Simulation summary

Al$_{2}$B$_{4}$N$_{3}$P$_{3}$ (space group C222), -1.5% strain applied along the [100] axis
functional: vdW-DF2
calculated minimum direct band gap: 0.885 eV